First-principles data

r²SCAN predicts that an O vacancy with added F near the interface of amorphous Al2O3 on amorphous SiO2 (1.7 Å into the amorphous SiO2 from interface 1) (remark: one site in one model; not checked against measurements) has a reaction energy for defect passivation using F$_{2}$ molecules as source or sink of atoms, Fermi level at the middle of the amorphous Al$_{2}$O$_{3}$ band gap (exothermic negative) of -5.38 eV and a passivation reaction energy with HF as source and 1/2 H$_{2}$ as by-product, E$_{F}$ at mid-gap of amorphous Al$_{2}$O$_{3}$ (negative if exothermic) of -2.57 eV. r²SCAN predicts that a Si dangling bond (backed by three Si, a centre of the Pb family) with added F near the interface of Si(110) topped by SiO$_{2}$ and then HfO$_{2}$ (distance from interface 4 0.6 Å, within Si, underside (110) face adjoining SiO$_{2}$) (remark: one site in one model; the site was built around H, so may be tight; a lower structure may be missing; not checked against measurements) has a passivation reaction energy referenced to molecular F$_{2}$ (E$_{F}$ at Si mid-gap, negative = exothermic) of -4.88 eV and a defect passivation energy with HF as the reactant and 1/2 H$_{2}$ as the byproduct (Fermi energy at the center of the silicon bandgap, negative if exothermic) of -2.06 eV. r²SCAN gives an O vacancy with added F near the interface of amorphous SiO2 on β-Ga2O3(-201) (1.0 Å into the β-Ga2O3 from interface 1) (remark: one site in one model; not checked against measurements) a passivation reaction energy (negative if exothermic) exchanging atoms with F2 molecules (Fermi level at mid-gap of β-Ga2O3) of -5.41 eV and a passivation reaction energy (negative if exothermic) from HF, releasing 1/2 H2 (Fermi level at mid-gap of β-Ga2O3) of -2.59 eV. HISS gives a Ge dangling bond (backed by three O) with added F near the interface of GeO2 on Ge(110) (2.0 Å into the amorphous GeO2 from interface 2) (remark: one site in one model; the site was built around H, so may be tight; a lower structure may be missing; not checked against measurements) a passivation reaction energy referenced to molecular F$_{2}$ (E$_{F}$ at Ge mid-gap, negative = exothermic) of -4.58 eV and a defect passivation energy with HF as the reactant and 1/2 H$_{2}$ as the byproduct (Fermi energy at the center of the germanium bandgap, negative if exothermic) of -1.54 eV. HSE06 gives a P vacancy with added F near the interface of pseudomorphic In0.5Ga0.5As on InP(001) (2.3 Å into the InP from interface 1) (remark: one site in one model; not checked against measurements) a ΔE$_{rxn}$ for passivation at E$_{F}$ = (E$_{C}$ + E$_{V}$)/2 of In$_{0.5}$Ga$_{0.5}$As (molecular F$_{2}$ reservoir, negative = exothermic) of -3.89 eV and a passivation reaction energy (negative if exothermic) from HF, releasing 1/2 H$_{2}$, Fermi level at mid-gap of In$_{0.5}$Ga$_{0.5}$As of -0.98 eV. HSE06 gives an O vacancy with added 2 F near the interface of SiO2 on the polar faces of 4H-SiC (5.0 Å into the a-SiO$_{2}$ from interface 1, (0001) Si face of 4H-SiC in contact with SiO$_{2}$) (remark: one site in one model; not checked against measurements) an energy change on passivation with the atomic chemical potential set by F$_{2}$ molecules and the Fermi level at the center of the 4H-SiC bandgap (negative if energy is released) of -9.72 eV and a passivation reaction energy (negative if exothermic) from 2 HF, releasing H2 (Fermi level at mid-gap of 4H-SiC) of -3.91 eV. HISS predicts that a complex of one oxygen vacancy and one added fluorine atom near the boundary between an amorphous Al$_{2}$O$_{3}$ film and bixbyite-phase In$_{2}$O$_{3}$(001) (0.0 Å into the a-Al$_{2}$O$_{3}$ from interface 2) (remark: one site in one model; includes a wider rearrangement of the stack; a lower structure may be missing; not checked against measurements) has an energy change on passivation, with atoms drawn from or returned to molecular F$_{2}$ and the Fermi energy at the bandgap center of bixbyite-phase In$_{2}$O$_{3}$ (negative if energy is released) of -3.82 eV and a passivation reaction energy (negative if exothermic) from HF, releasing 1/2 H2 (Fermi level at mid-gap of bixbyite In2O3) of -0.78 eV. HISS gives an O vacancy with added 2 F near the interface of amorphous Al2O3 on SnO(001) (SnO side of interface 1, d = 2.7 Å) (remark: one site in one model; includes a wider rearrangement of the stack; a lower state of another sort isn't counted; its depth differs with its charge; not checked against measurements) a ΔE$_{rxn}$ for passivation at E$_{F}$ = (E$_{C}$ + E$_{V}$)/2 of SnO (molecular F$_{2}$ reservoir, negative = exothermic) of -6.90 eV and a passivation reaction energy (negative if exothermic) from 2 HF, releasing H2 (Fermi level at mid-gap of SnO) of -0.82 eV. HSE06 gives an O vacancy with added F near the interface of SiO2 on Si(001) (model 3) (5.6 Å into the amorphous SiO2 from interface 1) (remark: one site in one model; not checked against measurements) a passivation reaction energy referenced to molecular F$_{2}$ (E$_{F}$ at Si mid-gap, negative = exothermic) of -4.06 eV and a defect passivation energy with HF as the reactant and 1/2 H$_{2}$ as the byproduct (Fermi energy at the center of the silicon bandgap, negative if exothermic) of -1.15 eV. r²SCAN predicts that an O vacancy with added 2 F near the interface of SiO2 on Si0.75Ge0.25(110) strained to Si (0.3 Å into the a-SiO$_{2}$ from interface 1) (remark: one site in one model; not checked against measurements) has a ΔE$_{rxn}$ for passivation at E$_{F}$ = (E$_{C}$ + E$_{V}$)/2 of Si$_{0.75}$Ge$_{0.25}$ (molecular F$_{2}$ reservoir, negative = exothermic) of -8.39 eV and a passivation reaction energy (negative if exothermic) from 2 HF, releasing H2 (Fermi level at mid-gap of Si0.75Ge0.25) of -2.75 eV. HISS gives an O vacancy with added 2 F near the interface of Al2O3 on Si(001) (0.2 Å into the amorphous Al2O3 from interface 1, the upper (001) face of Si against Al2O3) (remark: one site in one model; not checked against measurements) a passivation reaction energy referenced to molecular F$_{2}$ (E$_{F}$ at Si mid-gap, negative = exothermic) of -8.39 eV and a passivation reaction energy (negative if exothermic) from 2 HF, releasing H2 (Fermi level at mid-gap of Si) of -2.31 eV.